SnSSe, isolated sheet | PBE | conduction band minimum below the vacuum level: 5.08 eV
ZrSnS4, isolated sheet | HSE06 | conduction band minimum below the vacuum level: 6.01 eV
Si4Ge2As3P3, isolated sheet | HSE06@PBE (remark: doubtful) | conduction band minimum below the vacuum level: 3.53 eV
In2SbF, sheet | PBEsol (remark: doubtful) | conduction band minimum below the vacuum level: 3.60 eV